Crystal & Symmetry & Method & Result \\
\hline
tetragonal B4 Ni4 Sc1 & P42/nmc & r²SCAN & interband ε2 (3 eV) 8.1; interband ε2 (5 eV) 9.1 \\
rhombohedral Cu1 Ga1 Sc4 Zn2 & R-3m & r²SCAN & interband ε2 (0.5 eV) 18; interband ε2 (0.75 eV) 6.9; interband ε2 (1 eV) 7.4; interband ε2 (1.25 eV) 14; interband ε2 (1.5 eV) 17; interband ε2 (2 eV) 17 \\
Ca2Ni6AlSi & R-3 & r²SCAN & interband ε2 (3 eV) 10; interband ε2 (5 eV) 5.8 \\
hexagonal Au4 La1 Zn6 & P-6m2 & r²SCAN & interband ε2 (3 eV) 8.1; interband ε2 (5 eV) 6.1 \\
cubic Co1 Fe1 Hf1 Sc1 & F-43m & r²SCAN & interband ε2 (3 eV) 17; interband ε2 (5 eV) 11 \\
hexagonal Cu6 La1 Sc2 & P6/mmm & r²SCAN & interband ε2 (3 eV) 11; interband ε2 (5 eV) 7.1 \\
tetragonal In1 Pt2 Ti2 & P42/mnm & r²SCAN & interband ε2 (3 eV) 15; interband ε2 (5 eV) 10 \\
monoclinic In6 Mg2 Sn1 & C2/m & r²SCAN & interband ε2 (0.5 eV) 195; interband ε2 (0.75 eV) 129; interband ε2 (1 eV) 76; interband ε2 (1.25 eV) 50; interband ε2 (1.5 eV) 35; interband ε2 (2 eV) 19 \\
monoclinic Mg3 Pb2 Ra1 & C2/m & r²SCAN & interband ε2 (0.5 eV) 13; interband ε2 (0.75 eV) 23; interband ε2 (1 eV) 27; interband ε2 (1.25 eV) 24; interband ε2 (1.5 eV) 26; interband ε2 (2 eV) 24 \\
Ti2Rh2Au & P4/mbm & r²SCAN & interband ε2 (0.5 eV) 62; interband ε2 (0.75 eV) 55; interband ε2 (1 eV) 39; interband ε2 (1.25 eV) 30; interband ε2 (1.5 eV) 26; interband ε2 (2 eV) 25 \\
orthorhombic Ag2 Cu1 Pd3 & Cmmm & r²SCAN & interband ε2 (0.5 eV) 8.4; interband ε2 (0.75 eV) 15; interband ε2 (1 eV) 20; interband ε2 (1.25 eV) 19; interband ε2 (1.5 eV) 18; interband ε2 (2 eV) 14 \\
hexagonal Au1 O2 Pd1 & P63/mmc & r²SCAN & interband ε2 (0.5 eV) 18; interband ε2 (0.75 eV) 26; interband ε2 (1 eV) 20; interband ε2 (1.25 eV) 12; interband ε2 (1.5 eV) 7.9; interband ε2 (2 eV) 5.4 \\